DFT results

rev-vdW-DF2 predicts that HCO* on CH₂CHCH₂-precovered Mo(110), 2.7 CH₂CHCH₂ nm⁻² (in-plane cell area 1.12 nm²) has a d(C_ads–Mo_surf), shortest of 2.15 Å, a d(O_ads–Mo_surf), shortest of 2.09 Å, a carbon–hydrogen bond length in the adsorbate of 1.11 Å and a carbon–oxygen bond length in the adsorbate of 1.43 Å.
rev-vdW-DF2 predicts that CH₂CH/β-Mo₂N(001) (mixed Mo/N termination) has a d(C_ads–Mo_surf), shortest of 2.11 Å, a d(H_ads–Mo_surf), shortest of 2.15 Å, a longest carbon-hydrogen bond length in the adsorbate of 1.14 Å and a C-C bond length of the adsorbed species of 1.46 Å.